First-principles data

Compound, System, Functional, Remark, Result
adsorbate-free Mo(110), "S atom (bonded to 4 Mo of the surface) of reacted COS (split into CO (on Mo) and S (on Mo)), adsorption density 0.89 nm⁻²", PBEsol ΔSCF on r²SCAN+rVV10 geometries, "its lab check passed, but had no case like this; other products may be lower", "S 2p3/2 core-level binding energy (CLBE, Fermi-level reference, aligned to one measured peak) 161.80 eV"
a-Al2O3 with OH coverage of 7.2 nm⁻², "S atom (in a molecule with no bond to the surface; bonded to H and C) of intact adsorbed PhSH, adsorption density 0.90 nm⁻²", PBEsol ΔSCF on r²SCAN+rVV10 geometries, "its lab check passed, but had no case like this; one small patch, and a learned potential made the glass; the surface is metastable, as it has a lower form", "S 2p3/2 binding energy (referenced to the vacuum level of the adsorbate-free surface, calibrated to one measured line) 169.45 eV"
amorphous HfO2 with 6.7 OH per nm², "S atom (bonded to H and C, and to Hf of the surface) of intact adsorbed BuSH, coverage 0.84 per nm²", HSE06 ΔSCF on r²SCAN+rVV10 geometries, "its lab check passed, but had no case like this; one small patch, and a learned potential made the glass", "S 2p3/2 binding energy (referenced to the vacuum level of the adsorbate-free surface, calibrated to one measured line) 168.25 eV"
adsorbate-free Ru(0001), "S atom (in C4H4S; bonded to C, and to 2 Ru of the surface) of reacted thiophene (rearranged), adsorption density 0.99 nm⁻²", PBEsol ΔSCF on r²SCAN+rVV10 geometries, "its lab check passed, but had no case like this; other products may be lower", "S 2p3/2 core-level binding energy (CLBE, Fermi-level reference, aligned to one measured peak) 162.49 eV"
adsorbate-free Rh(111), "S atom (bonded to 2 O, and to 2 Rh of the surface) of intact adsorbed SO2, adsorption density 1.01 nm⁻²", RPBE ΔSCF on r²SCAN+rVV10 geometries, -, "S 2p3/2 core-level binding energy (CLBE, Fermi-level reference, aligned to one measured peak) 164.95 eV"